| compound | space group | theory | electronic DOS in a window of about ±0.4 eV centered on the Fermi energy [states/eV per atom] |
|---|---|---|---|
| tetragonal NbNi$_2$Si$_2$ | I4/mmm, No. 139 | hybrid DFT (HSE06) | 0.330 |